Computed values

Formula, Symmetry, Case, Functional, Remark, Result
polar Pca2₁ phase of Hf0.5Zr0.5O2 with 3.12 cat.% Mg and compensating vacancies on 1.56% of O sites, -, "in-plane lattice fixed to the polar phase's (111) plane at +1% biaxial strain, most stable orientation of this phase, one Zr16Hf15MgO63 special quasirandom structure", r2SCAN+rVV10, not checked against measurements, energy relative to the polar Pca21 film 0.0 meV per formula unit
β-Si3N4(0001) with 6.0 NH2 and 6.0 NH per nm², -, "band of the scissor of CH2 bonded to C and Si (one mode per cell) at the reacting site after the step N-H* + Si(nPr)Cl3 → N-Si(nPr)Cl2* + HCl, 1.5 nm² cell", rev-vdW-DF2, such values missed their lab check in r2SCAN+rVV10; the product may have lower forms, harmonic wavenumber 1383 cm-1
Cu5As2, Ibam, "r2SCAN structure, axes c < a < b", LAK, -, ballistic conductance per area (across the (111) plane) 0.520 ×10¹⁵ S/m²
bare amorphous InGaZnO4, -, "F atom (bonded to Si, and to Zn of the surface) of intact adsorbed SiF4, coverage 0.86 per nm²", r2SCAN+rVV10, "one small patch, and a learned potential made the glass", bond length F-Si 1.73 Å; bond length F-Zn (to the surface) 1.99 Å; height above the adsorbate-free surface's top heavy atom 0.2 Å